With transition-state theory on optB88-vdW//r2SCAN+rVV10, we obtain for the reaction O-H* + SiMe2(NMe2)2 → O-SiMe2(NMe2)* + HNMe2 (SiMe2(NMe2)2 = bis(dimethylamino)dimethylsilane) on methylated amorphous SiO2 (a model of SiOCH), with 2.8 Si-CH3 and 1.4 OH per nm² (1.45 nm² cell, gas at 10 Pa) (remark: r2SCAN+rVV10 missed its lab check on sticking probabilities; one patch of a glass that a learned potential made; the slab may have a lower form) a log10 of the net rate per site in s⁻¹, ignoring competing reactions (150 °C) of 2.0, a log10 of the net rate per site in s⁻¹, ignoring competing reactions (250 °C) of 1.0, a log10 of the net rate per site in s⁻¹, ignoring competing reactions (350 °C) of 0.3 and a log10 of the net rate per site in s⁻¹, ignoring competing reactions (450 °C) of -0.1.

With transition-state theory on rev-vdW-DF2//r2SCAN+rVV10, we obtain for the reaction Hhfac → C5HF6O2* + H* (by C-H scission; Hhfac = hexafluoroacetylacetone (enol)) on bare Cu(111) (0.88 nm² cell, gas at 10 Pa) (remark: this method missed its lab check on sticking probabilities; assumes that the H is carried off; with estimated vibrations) a log10 of the net rate per site in s⁻¹, ignoring competing reactions (150 °C) of -12.9, a log10 of the net rate per site in s⁻¹, ignoring competing reactions (250 °C) of -10.5, a log10 of the net rate per site in s⁻¹, ignoring competing reactions (350 °C) of -8.8 and a log10 of the net rate per site in s⁻¹, ignoring competing reactions (450 °C) of -7.5.